First-principles data

1. Ti2AlN (P63/mmc), Mn on Ti's site: optB86b-vdW on r2SCAN geometries magnetic moment of Mn 2.37 μB
2. AlN (P6₃mc, hexagonal), cleavage along a (101̄0) plane doped with Zn at Al sites, wurtzite-type, Zn sheet concentration 1.62 nm⁻², i.e. 1 per 4 (1×1) cells of the plane, no net charge, interplanar gap of 1.79 Å at the cut, each half ending in Al and N, Zn inside the crystal prior to cleavage: r2SCAN Bader charge of Zn 1.10 e, shortest Zn-N distance 1.979 Å, magnetic moment of Zn 0.08 μB, expansion normal to the sheet 0.04 Å
3. monoclinic HfO₂, Nb(Hf)-F(O) associate, charge 0, spin 1, on the O site with 3 Hf at a mean 2.08 Å, about C1 symmetry, nucleus: Nb with 6 O at 2.09 to 2.27 Å and 1 F at 2.22 Å, part of the defect and with the most spin: PBEsol on HSE06 geometries (remark: transition-metal guests' couplings missed their lab check; much of the isotropic part may be the PAW potential's error; the PAW potential put a test molecule's isotropic part far off; the orbital term is left out, and may be large) isotropic ⁹³Nb hyperfine coupling a -156 MHz
4. H-terminated Si(111), reaction GaCH3(g) + H* → GaH(CH3)* (insertion in a surface bond) at a surface Si atom, 1.15 nm² surface cell: transition-state theory on rev-vdW-DF2//r2SCAN+rVV10 (remark: not checked against measurements) log10 of the rate of crossing the barrier in s⁻¹ (from the gas at 1 Torr, per free site, 400 °C) -0.9, log10 of the rate of crossing the barrier in s⁻¹ (from the gas at 1 Torr, per free site, 600 °C) -0.2, log10 of the rate of crossing the barrier in s⁻¹ (from the gas at 1 Torr, per free site, 800 °C) 0.3, log10 of the rate of crossing the barrier in s⁻¹ (from the gas at 1 Torr, per free site, 1000 °C) 0.6, log10 of the rate constant of crossing the barrier in s⁻¹ (from the adsorbed state, 400 °C) 8.2
5. amorphous InGaZnO4, O atom (bonded to 2 In, 1 Ga and 1 Zn; 3.46 Å from the defect) at an O vacancy (charge +2; the missing O was bonded to 1 In, 1 Ga and 2 Zn; nearest metals Zn at 1.9 Å, Ga at 2.0 Å, Zn at 2.4 Å, In at 2.5 Å and Ga at 3.2 Å): LAK on r2SCAN geometries (remark: such values missed their lab check; a learned potential made the glass) quadrupole coupling C_Q of ¹⁷O -1.37 MHz
6. low-cristobalite SiO₂(101) (single-silanol coverage: 4.9 nm⁻²), band of the antisymmetric C-H stretch of CH3 bonded to O (4 modes per cell) at the reacting site after the step O-Hf(OMe)3* + H2O → O-Hf(OH)(OMe)2* + MeOH (earlier: Hf(OMe)4 monomer binds at O-H and loses OMe as MeOH), cell area 1.6 nm²: r2SCAN+rVV10 (remark: such values missed their lab check in r2SCAN+rVV10; the product may have lower forms) harmonic wavenumber (intensity-weighted mean) 3059 cm-1, anharmonic wavenumber (Morse estimate) 2927 cm-1, harmonic wavenumber with D in place of H 2270 cm-1
7. β-Si₃N₄(0001) substrate with 6.0 OH sites/nm² and 6.0 NH sites/nm², ordered monolayer of the silanetriol C12H28O3Si (O-H* + R-Si(OH)3 → O-Si(OH)2R* + H2O, R = dodecyl): rev-vdW-DF2 (remark: not checked against measurements; the silanes aren't cross-linked; the uncoated surface has a lower, rebuilt form; a small difference, which magnifies errors) reaction energy per added molecule (on going from 2.00 to 4.00 per nm², negative if favourable) -1.0 eV
8. amorphous mixed oxide of indium, gallium and zinc in the atomic proportions 1:2:1, Zn atom (neighbours O at 1.92, 1.93 and 1.95 Å; H at 1.71 Å; nearest metal Ga at 3.12 Å; 1.71 Å from the defect) at an O vacancy holding one H (charge +1; as H on metal; the missing O was bonded to 2 In, 1 Ga and 1 Zn; nearest metals Zn at 2.0 Å, In at 2.2 Å, In at 2.3 Å, Ga at 2.5 Å and In at 3.3 Å): r2SCAN (remark: such values missed their lab check; a learned potential made the glass) quadrupole coupling C_Q of ⁶⁷Zn 13.5 MHz, field-gradient asymmetry η 0.61
9. single niobium atom on the (111) face of silver: r2SCAN+rVV10 distance to the nearest Ag atom (at its lowest site) 2.78 Å, height above the clean surface's outermost atom (at its lowest site) 2.13 Å, Bader charge (at its lowest site) 0.55 e, magnitude of its Hirshfeld spin moment (at its lowest site) 3.51 μB
10. tetragonal SrTiO3 (I4/mcm), Re on Ti's site, net spin 2 μB at charge +1 and 3 μB at charge 0: DD-r2SCAN (remark: depends on the cell's size; may include a distortion of the host itself; such values missed their lab check) vertical emission energy if radiative (electron capture at charge +1) 0.26 eV, vertical photoionization energy (electron release from charge 0) 2.07 eV, vertical emission energy if radiative (hole capture at charge 0) 1.68 eV, vertical photoionization energy (hole release from charge +1) 3.49 eV
11. polar orthorhombic (Pca21) HfO₂ with La on 6.25% of the cation sites and Nb on 6.25% of the cation sites, (001) film, biaxial strain ε = -2%, one Hf₂₈La₂Nb₂O₆₄ quasirandom cell, lowest-lying unconstrained +P to −P path found, 32 f.u.: PBEsol (remark: not checked against measurements) switching barrier 29.1 meV per formula unit
12. reaction RhCp(CO)2* + O* → Rh(CO)2* + cyclo[CH(O)CHCHCHCH]* on Rh(211) precovered with 7.9 O per nm², surface cell area 1.78 nm²: harmonic transition-state theory on r2SCAN+rVV10//rev-vdW-DF2 (remark: the same calculation in rev-vdW-DF2 missed its lab check on clean surfaces' barriers; the layer rearranges into a higher form than its reference, and a lower one may exist; an adsorbate's ring lies on the surface, and has nearly left its metal; the slab's lower magnetic state isn't used; may be too fast, as any rise to the separated fragments isn't counted) log10 of the forward rate constant in s⁻¹ (200 °C, per site at unit coverages) -3.3, log10 of the forward rate constant in s⁻¹ (300 °C, per site at unit coverages) -0.4, log10 of the forward rate constant in s⁻¹ (400 °C, per site at unit coverages) 1.6
13. vacant O site near the interface of the ZrO₂/SiO₂ stack on the (001) face of Si, 3.7 Å into the amorphous ZrO2 from interface 3, the second interface of SiO2 with ZrO2, at a site bonded to 3 Zr, Fermi level at the VBM of Si, against O2 molecules: HSE06 (remark: one site in one model; not checked against measurements) formation energy (charge +1) 5.52 eV, formation energy (charge 0) 6.09 eV
14. amorphous In-Ga-O with In:Ga = 1:5, O atom (neighbours Ga at 1.86 Å (which has 4 O), Ga at 2.00 Å (5 O), Ga at 2.05 Å (5 O), In at 2.42 Å (6 O); 2.88 Å from the defect) at interstitial H (charge -1; as H on metal; nearest metals Ga at 1.9 Å, In at 1.9 Å, Ga at 3.0 Å, Ga at 3.2 Å and Ga at 3.5 Å): HSE06 on r2SCAN geometries (remark: such values missed their lab check; a learned potential made the glass; usually not the lowest form at this charge) quadrupole coupling C_Q of ¹⁷O 2.83 MHz, field-gradient asymmetry η 0.61
15. amorphous In-Zn-O with In:Zn = 5:1, In atom (neighbours O at 2.07, 2.14, 2.17, 2.22 and 2.34 Å; H at 1.82 Å; nearest metal In at 3.17 Å; 1.82 Å from the defect) at interstitial H (charge -1; as H on metal; nearest metals In at 1.8 Å, In at 1.9 Å, Zn at 2.2 Å, Zn at 3.5 Å and In at 3.5 Å): LAK ΔSCF on r2SCAN geometries (remark: not checked against measurements; a learned potential made the glass; usually not the lowest form at this charge; without the cell's charged background, about 0.2 eV higher per unit of positive charge) core-level In 3d binding-energy shift (relative to its element's mean in the defect-free film) -0.44 eV
16. ordered Hf₀.₅Zr₀.₅O₂ (Pc, monoclinic), W(Hf)-F(O) associate, polar orthorhombic phase, Hf and Zr in alternate (001) planes, charge +1, spin 1, on the O site with 2 Hf and 1 Zr at a mean 2.11 Å, about C1 symmetry, nucleus: Hf with 7 O at 2.03 to 2.24 Å, 3.42 Å from the atom with the most spin: HSE06 net spin on the atom (in its Voronoi cell) 0.004 electrons, net d spin on the atom (in its PAW sphere) 0.003 electrons